Within r2SCAN+D3(BJ)-ATM, CsClF6 (R-3, no. 148) (+1.6% (0001) biaxial strain, out-of-plane dimension fixed) (remark: without LO-TO splitting) is found to have a highest zone-center phonon of 579 cm⁻¹.